Computed values

Within DFT-LDA, Mo3ReS8 [Pmm2] (remark: doubtful: the average over energy may be far from the value at the Fermi level itself, and can even change the other way) is found to have an average DOS within approximately ±0.4 eV of the Fermi level of 0.277 states/eV per atom.

LaScSb [I4/mmm] was studied in r2SCAN meta-GGA, where its average DOS within approximately ±0.4 eV of the Fermi level equals 1.240 states/eV per atom.

Within DFT-LDA, La substituting for Ba (site 1 of 2) in BaNbO3 [P63/mmc] (1 in 6) is found to have an average DOS within approximately ±0.4 eV of the Fermi level of 0.230 states/eV per atom.

Within PW91, Ti2TaAlC2 [P63/mmc] is found to have an average DOS within approximately ±0.4 eV of the Fermi level of 0.349 states/eV per atom.

Substitutional Hf on the Ta site (site 3 of 4) in ordered Ta0.5Nb0.5P [Pmm2] (25% Hf doping) was studied in optB86b-vdW, where its average DOS within approximately ±0.4 eV of the Fermi level equals 0.335 states/eV per atom.

A neutral C vacancy defect (next to 1 Al and 3 V) in AlVC2 [P3m1] (calculated in a cell of 32 atoms) was studied in GGA-PBEsol, where its average DOS within approximately ±0.4 eV of the Fermi level equals 0.283 states/eV per atom.

Within GGA-PBEsol, gallium (Ga) [R-3m] is found to have an average DOS within approximately ±0.4 eV of the Fermi level of 0.279 states/eV per atom.

Within r2SCAN+D3(BJ)-ATM, a neutral N vacancy (next to 5 Hf and 1 Ti) in Hf2Ti3N5 [I4/mmm] (50-atom cell) is found to have an average DOS within approximately ±0.4 eV of the Fermi level of 0.392 states/eV per atom.